Calculated properties

Crystal	System	Functional	Remark	E_seg vs. substitutional solute in bulk Mo (E_seg < 0: segregation favored) [eV]
Ge at the Σ5 (001) twist grain boundary in bcc Mo	substituting for Mo 1.2 Å from the boundary plane, one solute atom per 0.99 nm²	r2SCAN meta-GGA	this method missed its lab check	-0.47